Calculated properties

Within r2SCAN meta-GGA, MgAl₂S₄ (I-4, No. 82) is found to have a mass density of 2.21 g/cm³, an energy relative to competing phases of 7 meV atom⁻¹ and an E_coh of 4.35 eV atom⁻¹.
Within r2SCAN+rVV10, CdGa₆As₄Se₄ (P-42m, No. 111) is found to have a cell volume per atom of 23.9 Å³/atom.
Within DFT (PBEsol), the (31-1) surface plane of TaNiB₂ (C2/m, No. 12) (non-spin-polarized) is found to have a surface formation energy of 3.11 J/m2.
Within DFT (PBEsol), HfSnO₄ (Cmmm, No. 65) is found to have a magnetization M of 0.00 μB/atom.
Within r2SCAN meta-GGA, K₃Ga₂N₃ (Cmcm, No. 63) is found to have a cell volume per atom of 23.3 Å³/atom.
Cd₃SiP₂S₂ (P-4m2, No. 115) was studied in r2SCAN meta-GGA, where its K_0 equals 70 GPa.
Experimentally, HfO2 (phase not stated) has a band gap of 5.68 eV. anatase HfO₂ was studied in HSE06 hybrid DFT, where its calculated band gap equals 6.13 eV.
Within r2SCAN+U, V₈O₈(CO₂)F₈ (P-1, No. 2) is found to have a cell volume per atom of 12.1 Å³/atom.
Within vdW-DF3-opt2, CsKCl (R3m, No. 160) is found to have a magnetization M of 0.00 μB/atom.
MoS₂ (R-3m, No. 166) was studied in r2SCAN+rVV10, where its magnetization M equals 0.00 μB/atom.
In3O2 (R-3m) was studied in r2SCAN meta-GGA, where its magnetization M equals 0.00 μB/atom.
Cs₃TlI₄ (Im-3m, No. 229) was studied in r2SCAN+rVV10, where its E_f equals -1.51 eV atom⁻¹.
Rb2KBa2W2O8(AsO4) (P-1) was studied in r2SCAN0, of the electrons alone, at long wavelengths, where its real part of the refractive index equals 1.562 and its birefringence Δn equals 0.026.
LiMg₃PtAg₃ (R-3m, No. 166) was studied in r2SCAN+rVV10, where its E_f equals -0.32 eV atom⁻¹.
The (041) surface plane of ScVCoB₆ (Pbam, No. 55) (non-spin-polarized) was studied in r2SCAN meta-GGA, where its surface formation energy equals 2.38 J/m2.
CuIn₂PSe₂ (I-4m2, No. 119) (temperature: 300) was studied in Boltzmann equation in the hybrid HSE06, where its mean phonon thermal conductivity at 300 K from Boltzmann transport with the HSE06 hybrid functional equals 7.92 W/mK, its smallest principal value of the HSE06 BTE lattice thermal conductivity tensor at 300 K equals 6.21 W/mK, its anisotropy factor κ_lat(max)/κ_lat(min) at T = 300 K from the BTE with the HSE06 hybrid functional equals 1.41, its mode-averaged phonon linewidth normalized by frequency at 300 K with the HSE06 hybrid functional equals 2.5 % and its off-diagonal share of the lattice thermal conductivity at 300 K in an HSE06 BTE calculation equals 1.03 %.
Y₂TiN₃ (P6₃/mmc, No. 194) was studied in r2SCAN meta-GGA, where its rigidity modulus equals 111 GPa and its Young modulus equals 280 GPa.
ScGa₇N₈ (Cm, No. 8) was studied in r2SCANh, where its cell volume per atom equals 11.7 Å³/atom.
Li₂CaO (P4/nmm, No. 129) was studied in r2SCAN meta-GGA, where its mass density equals 1.69 g/cm³, its energy relative to competing phases equals 31 meV atom⁻¹, its E_coh equals 3.60 eV atom⁻¹ and its density of states at the Fermi energy equals 0.25 per eV per atom.
The (11-20) surface of LuBi3O6 (R-3) was studied in r2SCAN meta-GGA, where its surface formation energy equals 0.25 J/m2.
Within HSE06 hybrid DFT, CsLi3Mg3Bi2Se2 (I-4m2) is found to have a calculated E_g (direct) of 1.52 eV.
Within an optimally tuned hybrid (PBE-based), Mg₃V₂O₈ (R-3m, No. 166) is found to have an excess of the minimum direct energy gap over E_g as predicted by the optimally tuned hybrid of 0.03 eV, a tuned short-range Fock exchange fraction α of 22.4 % and a Wannier function spread (tuning orbital) of 1.02 Å².
Within r2SCAN meta-GGA, Ni₈Pt (Immm, No. 71) is found to have a cell volume per atom of 11.2 Å³/atom.
LaOs2RhB2 (Cmmm) was studied in a learned potential, on a structure that the potential relaxed and DFT didn't, where its volume after relaxation with a machine-learning interatomic potential instead of DFT equals 13.63 Å³/atom, its formation energy from a machine-learning potential on its own relaxed structure without DFT relaxation equals -0.410 eV atom⁻¹ and its machine-learned force field energy above the hull of competing phases (MLFF-optimised geometry, not optimised by DFT) equals 67 meV atom⁻¹.